Calculated properties

Calculations on a pair made of the H interstitial and Al-site Ca in alpha-Al₂O₃ (charge 0, atom: O with 1 H at 0.98 Å, 3 Al at 1.91 to 2.14 Å and 1 Ca at 2.37 Å, 1.0 Å from the defect) with HSE06 ΔSCF on r2SCAN geometries (remark: such values missed their lab check) yield a ΔE_B(O 1s) relative to the perfect crystal of 1.96 eV. Calculations on B on Ga's site next to Sn on Ga's site in wurtzite GaN (P63mc) (charge +1, atom: Sn with 4 N at 2.04 to 2.08 Å, part of the defect) with PBEsol ΔSCF on r2SCAN geometries (remark: such values missed their lab check, which had only other elements) yield a Sn 3d binding energy minus that of tin substituting for gallium in charge state +1 of 0.00 eV. With r2SCAN with HSE06 band edges, we obtain for Al-site Pd in cubic Ga₇AlAs₈ (F4̄3m) (an ordered alloy, in the growth that favours it most, with chemical potentials relative to the elements of -0.75 eV for Pd and -1.11 eV for Al) (remark: not checked against measurements) a defect formation energy of the 0 charge state for E_F at the valence band edge of 2.05 eV, a defect formation energy of the -1 charge state for E_F at the valence band edge of 2.75 eV and a formation energy with the Fermi level at midgap of 2.00 eV. Calculations on the gas-phase reaction SiCl(CH₃)₃ + CH₃SH → Si(CH₃)₃(SCH₃) + HCl with transition-state theory with Eckart tunneling on CCSD(T)//ωB97X-D3(BJ) (remark: the same calculation in ωB97M-V missed its lab check on rates) yield a log₁₀[k_∞(100 °C)/(cm³ molec⁻¹ s⁻¹)] of -35.3, a log₁₀[k_∞(200 °C)/(cm³ molec⁻¹ s⁻¹)] of -30.9, a log₁₀[k_∞(300 °C)/(cm³ molec⁻¹ s⁻¹)] of -28.0 and a log₁₀[k_∞(400 °C)/(cm³ molec⁻¹ s⁻¹)] of -26.0. Calculations on an ordered monolayer of the amine C10H6F17N (R-NH2 → RNH2*, R = 1H,1H,2H,2H-perfluorodecyl) on clean NiAl(110) (3.46 molecules per nm², 2 per cell) with rev-vdW-DF2 (remark: this kind of calculation missed its lab check) yield a film thickness from the topmost atom of the uncoated substrate to the topmost atom of the monolayer, ignoring hydrogen of 13.8 Å. With transition-state theory on r2SCAN+rVV10, we obtain for a single Os adatom on TiN(111) with 1 ML of O occupying the sites of the next N layer (remark: this method missed its lab check on barriers; the adatom is metastable, as it's lower once it enters or rearranges the surface; an idealized termination) a per-path rate constant for hopping in the lowest-barrier direction at 25 °C of 0.26 s⁻¹, a per-path rate constant for hopping in the lowest-barrier direction at 100 °C of 120 s⁻¹, a per-path rate constant for hopping in the lowest-barrier direction at 250 °C of 140000 s⁻¹ and a per-path rate constant for hopping in the lowest-barrier direction at 400 °C of 6.8e+06 s⁻¹. Calculations on Bi migration by the vacancy mechanism in NbN (P-6m2) (on N's site, paired with a vacancy of N) with r2SCAN yield a Q_B(Bi, TS) from Bader charge analysis of -0.69 e, a Bi magnetic moment at the saddle point of 0 μB, a relaxation volume at the saddle point of 26.2 Å³, a closest Bi-Nb contact in the saddle-point configuration of 2.47 Å and a closest Bi-N contact in the saddle-point configuration of 2.97 Å. With ωB97M-V//ωB97X-D3(BJ), we obtain for gaseous MnCp(CO)2(CNMe) (name: dicarbonyl(cyclopentadienyl)(methyl isocyanide)manganese) a change in cation energy upon geometry optimization from the neutral structure of -0.37 eV. Calculations on the gas-phase ion-pair formation e⁻ + Si(NH2)(OMe)3 → Si(OMe)3⁺ + NH2⁻ + e⁻ with CCSD(T)//ωB97X-D3(BJ) (remark: not checked against measurements) yield a 0 K thermochemical threshold energy of 10.26 eV. With ωB97M-V/SMD//B3LYP-D4, we obtain for the second TS in the cleavage of the Si-N bond of Si(NHSiH₃)F₂-NHSiH₃ by HF with HCl in water (cluster model of Si₃N₄) (3 further explicit waters, etchant at 1 mol/L, its parts already together, associative path; at this point: 2 H transfers) a Si-N WBO (bond to leaving group) of 0.66, an IAO charge on the central Si atom of 1.97 e and an IAO partial charge of the leaving nitrogen atom of -1.06 e. With optB88-vdW on rev-vdW-DF2 geometries, we obtain for an ordered monolayer of the carboxylic acid C12H24O2 (R-COOH → RCOO* + ½ H2, R = undecyl) on clean RuAl(110) (3.19 molecules per nm², 2 per cell) (remark: not checked against measurements; r2SCAN+rVV10's magnetism here may be an artefact) an average reaction energy per adsorbate (uncoated surface and gas as reference, negative = favourable) of -2.53 eV. With harmonic transition-state theory on rev-vdW-DF2, we obtain for CH₃NCH₂_ad → CH₃NCH_ad + H_ad on the (010) facet of ScSi terminated by both Sc and Si (axis lengths c < a < b) (remark: this method missed its lab check on barriers) a log₁₀ of the forward rate constant k_f (s⁻¹) at 200 °C of 6.8, a log₁₀ of the forward rate constant k_f (s⁻¹) at 300 °C of 8.0, a log₁₀ of the forward rate constant k_f (s⁻¹) at 400 °C of 8.8, a log10 of the reverse rate constant in s⁻¹ at 300 °C, per site at unit coverages of 7.3 and a log10 of the reaction probability per gas-surface collision at 300 °C of 0.0.